compound  symmetry  case  theory  remark  result
orthorhombic iridium boride (IrB)  Immm  -  DFT (LDA)  -  density of states within about 0.2 eV of the Fermi level 0.379 states/eV per atom; mean Fermi velocity 5.040 10⁵ m/s
tetragonal nickel aluminum silicide (Ni5Al4Si)  P4/mmm  -  DFT-HSE06  -  bulk modulus 178 GPa
Mg3Zn2Te5  I-4m2  +2.25% uniaxial strain along [001]  DFT-r2SCAN  without LO-TO splitting  top optical phonon 300 cm⁻¹
Ga4AlAs2Bi3  Imm2  -  DFT-HSE06  -  volume 28.1 Å³ per atom
kesterite-type Cu2ZnGeTe4  -  biaxially strained by +0.5% in the (110) plane  HISS  -  computed band gap 1.03 eV
monoclinic AgAlSe2O8  C2/m  -  DFT-PBEsol  -  bulk modulus 45 GPa
orthorhombic scandium gallium nitride (Sc3GaN4)  Cmmm  -  DFT-r2SCAN  without LO-TO splitting  top optical phonon 681 cm⁻¹
cubic radium scandium bismuth oxide (Ra2ScBiO6)  Fm-3m  -  DFT-r2SCAN  -  lowest optical phonon at the zone centre (negative if imaginary) 90.72 cm⁻¹; mean electronic relative permittivity 4.803; long-wavelength refractive index (mean over directions) 2.192; birefringence (extraordinary less ordinary index) 0.000
orthorhombic LaYCu2Al6 intermetallic  Amm2  -  mBEEF  -  density of states within about 0.2 eV of the Fermi level 0.252 states/eV per atom
cubic VFeCoSn intermetallic  F-43m  -  AM05  -  lowest optical phonon at the zone centre (negative if imaginary) 165.1 cm⁻¹
orthorhombic LaSbO4  Cmmm  -  DFT-HSE06  -  computed smallest direct gap 2.879 eV; hole mass (harmonic mean over directions) 1.026 m_e
orthorhombic Cd3Zn2Se2Te3  Imm2  -  DFT-PBEsol  -  energy of formation -0.45 eV per atom
Mg2Zn3Se5  R3m  -  DFT-PBEsol  -  lowest optical phonon at the zone centre (negative if imaginary) 33.30 cm⁻¹; mean electronic relative permittivity 6.228; long-wavelength refractive index (mean over directions) 2.496; birefringence (extraordinary less ordinary index) -0.053
cubic MnNi7 intermetallic  Fm-3m  biaxially strained by -0.75% in the (001) plane  DFT-r2SCAN  -  density of states within about 0.2 eV of the Fermi level 0.895 states/eV per atom; spin polarisation near the Fermi level -69.22 %; largest spin moment on one atom 3.568 μB; energy relative to the unstrained cell 0.952 meV/atom; mean in-plane stress, positive in tension -1.998 GPa
Cd3ZnSe2Te2  P3m1  -  DFT-PBEsol  -  shear modulus (Hill average) 16.32 GPa; Young's modulus (Hill average) 43.96 GPa; elastic constant C11 70.35 GPa; elastic constant C12 38.73 GPa; elastic constant C13 32.50 GPa
tetragonal Rh6CuNiAl4 intermetallic  I4/mmm  biaxially strained by -1.5% in the (100) plane  PET-OMat-S (machine-learned potential)  without LO-TO splitting  top optical phonon 368 cm⁻¹